Simulation summary

1. interstitially incorporated C close to where the SiO2 film meets the 4H-SiC(1-100) substrate, bonded to 1 C + 2 Si at q = +2 and 1 C + 3 Si at q = -2, 4H-SiC, 2.4 Å from interface 1: HSE06 (remark: one site in one model; its depth differs with its charge; this method missed its lab check) Franck–Condon level for +2 → +1 above the valence band top of 4H-SiC 1.42 eV, reorganisation energy released in charge state +1 after vertical charge transition from +2 0.60 eV, Franck–Condon level for +1 → +2 above the valence band top of 4H-SiC 0.24 eV, reorganisation energy released in charge state +2 after vertical charge transition from +1 0.58 eV, configuration coordinate displacement ΔQ for the +2/+1 transition 1.4 amu^½ Å